rutile-type Br<sub>2</sub>Ca [P4<sub>2</sub>/mnm, no. 136], point defect Cu<sub>i</sub><sup>0</sup>, 24-atom host supercell
functional: r²SCAN
largest shift of a host atom: 0.263 Å

CaIrO3 [Cmcm], neutral O vacancy (4-fold site), 30-atom cell
functional: GGA-PBE
largest shift of a host atom: 0.136 Å

NbO<sub>5</sub>Ta [C2/m, no. 12], point defect Va<sub>O</sub><sup>0</sup> (site 3 of 4), 28-atom host supercell
functional: GGA-PBE
largest shift of a host atom: 1.225 Å

Al<sub>2</sub>NP [P3m1, no. 156], point defect Va<sub>Al</sub><sup>0</sup> (4-fold site), 36-atom host supercell
functional: GGA-PBE
largest shift of a host atom: 0.464 Å

MoW [Cmme, no. 67], point defect H<sub>i</sub><sup>0</sup>, 36-atom host supercell
functional: GGA-PBEsol
largest shift of a host atom: 0.072 Å

Al<sub>8</sub>MoTi<sub>3</sub> [Imm2, no. 44], point defect O<sub>i</sub><sup>0</sup>, 24-atom host supercell
functional: GGA-PBEsol
largest shift of a host atom: 0.163 Å

NbO<sub>6</sub>Pb<sub>2</sub>Sc [Amm2, no. 38], point defect Cu<sub>i</sub><sup>0</sup>, 30-atom host supercell
functional: GGA-PBEsol
largest shift of a host atom: 0.799 Å

O<sub>2</sub>Si [P6<sub>3</sub>22, no. 182], point defect O<sub>i</sub><sup>0</sup>, 36-atom host supercell
functional: GGA-PBEsol
remark: doubtful: the cell's symmetry or starting geometry may have kept it from a lower structure
largest shift of a host atom: 0.304 Å